Computed values

At the GGA-PBEsol level, LuSbO4 [P21/c] (on the lattice of LuBiO4) shows a calculated direct band gap of 1.879 eV.